First-principles data

formula, symmetry, functional, remark, energy of mixing from TiZn and HfZn in the P4/mmm structure [meV/atom]
Zn4TiHf3, "Im-3m, #229", hybrid DFT (HSE06), doubtful: the cell and its end members may not have kept one structure, 32.62
Zn4Ti3Hf, "I4/mmm, #139", PBEsol+SOC, doubtful: it includes the strain energy of another functional's geometry, 18.13